Computed values

MgLaPd2Ge2 (magnesium lanthanum palladium germanide) (P-3m1, #164), (10-10) surface plane, 15.0 Å thick film by v2-sregTM -> mean density of states in a window of roughly ±0.2 eV centred on EF 0.566 states/eV per atom
AgTaO3 (silver tantalum oxide) (R-3c, #167), neutral silver vacancy, 40-atom cell, μi = μi(pure element) by r2SCAN meta-GGA -> E_form 1.00 eV
Rb3AsS4 (I-43m, #217) by r2SCAN meta-GGA -> electron effective mass m* 0.89 m₀
A15 W3Si by r2SCAN meta-GGA -> cell parameter a 4.914 Å; vs experiment: a = 4.91 Å (A15)
Co4NiSi5 (P4/m) by r²SCAN+rVV10 -> mean density of states in a window of roughly ±0.4 eV centred on EF 0.390 states/eV per atom, spin polarization near EF -46.31 %, maximum spin magnetic moment on a single atom 0.821 μ_B
PbSnSe2 (lead tin selenide) (R-3m, #166), (11-20) surface plane, 8.5 Å thick film by r²SCAN+SOC (remark: doubtful: it includes the strain energy of another functional's geometry) -> specific surface energy 0.21 J m⁻²
VNi3, (10-10) film, about 8 Å thick, with Cu for the outermost Ni by HSE06 hybrid DFT -> mean density of states in a window of roughly ±0.2 eV centred on EF 0.434 states/eV per atom
Rh3Cu7 (C2/m) by PET-OMat-S (machine-learned potential) -> ΔHf 0.06 eV/atom